Simulation summary

DFT-r2SCAN run on Rb2CoF4 (I4/mmm), AFM, alternating (110) planes finished: net magnetization = 0.0 μ_B/atom